Computed values

1. monoclinic LaZn₅Ga₇ (C2), La_Ga⁰ (next to 7 Ga, 1 La and 6 Zn), vs. pure elements, 26 atoms/cell: DFT (LDA) (remark: doubtful: it includes the strain energy of another functional's geometry) formation enthalpy -0.6 eV
2. triclinic TiGa₆AlAs₈ (P1), small pair separation: DFT-PBEsol (remark: doubtful) net magnetic moment of the simulation cell (spin only) 0.204 Bohr magnetons, max. atomic spin moment m_s 0.107 Bohr magnetons, pair binding energy (negative = bound) -0.222 eV
3. tetragonal CuHg₂GaTe₄ (I4̄2m): DFT-PBEsol formation energy from the elements -0.2 eV per atom
4. triclinic Ga₁₂Al₉Ge₂P₁₉ (P1), small pair separation: DFT-HSE06 computed maximum gap around the Fermi energy 0.921 eV, computed ε(lowest unoccupied) − ε(highest occupied) 0.710 eV
5. tetragonal CdHgS₂ (I4̄2d), (110) surface, 8.3 Å slab: DFT-r2SCAN γ_surf 0.3 J/m²
6. monoclinic SnTiO₃ (P2₁/m): DFT-PBEsol transverse elastic wave velocity in the polycrystal 2.335 km/s, θ_D^el 318.8 K
7. tetragonal MoNi₄ (I4/m), (101) surface, 6.0 Å slab: r2SCAN+SOC (remark: doubtful: it includes the strain energy of another functional's geometry) γ_surf 3.0 J/m²
8. monoclinic BaGe₃Te₂Se₂ (Pm): DFT-r2SCAN computed energy gap 0.4 eV
9. cubic MgYNiCu (F4̄3m), Cd_Mg, 1 in every 8 substituted: r2SCAN+rVV10 electronic density of states near the Fermi level (within about 0.4 eV) 0.644 states/eV per atom
10. K3NaFe2O8 (P-3m1): LDA+U computed maximum gap around the Fermi energy 1.399 eV, computed ε(lowest unoccupied) − ε(highest occupied) 1.399 eV
11. trigonal MnHfSb₂ (P3̄m1), (101̄0) surface, 10.3 Å slab: HSE12 (remark: doubtful: it includes the strain energy of another functional's geometry) γ_surf 0.8 J/m²
12. Ag2PdF4, (010) film, about 9 Å thick (on the ordered crystal's own axes), with H for the outermost F: DFT-HSE06 EA 4.2 eV